Calculated properties

BSb, 2D slab | GGA-PBE | IP: 4.51 eV
GeTe, 2D slab | GGA-PBE | IP: 4.24 eV
GaSbSe2Te, 2D slab | DFT-LDA (remark: doubtful) | IP: 5.32 eV
BiSBr, 2D slab, strained +1.5% along both in-plane axes | r²SCAN | IP: 7.10 eV
ordered In0.5Ga0.5Se, 2D slab | LAK (remark: doubtful) | IP: 6.25 eV
CdI2, 2D slab, strained +1.6% along both in-plane axes | PBE+D3 | IP: 6.42 eV
In8Te4Se3S, sheet, +3% biaxial strain in its plane | GGA-PBE (remark: doubtful) | IP: 5.39 eV
ZrSSe, sheet | DFT-LDA (remark: doubtful) | IP: 5.87 eV
PtS2, 2D slab | DFT-LDA | IP: 6.52 eV
Bi2S3, 2D slab | WC | IP: 6.65 eV
HgZnI4, sheet | HSE | IP: 6.96 eV
Cs2O, 2D slab | r²SCAN | IP: 1.67 eV
ordered W0.5Mo0.5Se2, 2D slab | revPBE | IP: 5.13 eV
ordered InSe0.5S0.5, 2D slab, strained +1.2% along both in-plane axes | r²SCAN (remark: doubtful) | IP: 6.40 eV
BiGaSeTe2, sheet | PBE0@PBE | IP: 6.16 eV
PtO2, 2D slab | rSCAN | IP: 7.39 eV
SnSb2S2Te2, 2D slab, strained +2% along both in-plane axes | GGA-PBE (remark: doubtful) | IP: 5.20 eV
In5GaTe4Se2, 2D slab, strained +3% along both in-plane axes | GGA-PBE | IP: 5.41 eV
TiSSe, sheet, on the lattice of MoSSe | HSE (remark: doubtful: this k-mesh is coarse for a metal) | IP: 6.27 eV
ordered Hf0.5Zr0.5Se2, 2D slab, uniaxial Δa/a0 = -1.5%, with a the shortest lattice vector | GGA-PBEsol | IP: 5.39 eV
ordered PtS0.5Se1.5, 2D slab | PBE+D3(BJ) | IP: 4.76 eV
SnO, sheet, +0.5% uniaxial strain along a shortest lattice vector | WC | IP: 5.33 eV
Hf3ZrSe4Te4, 2D slab, strained +3% along both in-plane axes | GGA-PBEsol (remark: doubtful) | IP: 4.95 eV
HfSSe, 2D slab, uniaxial Δa/a0 = +0.8%, with a the shortest lattice vector | r²SCAN (remark: doubtful) | IP: 5.96 eV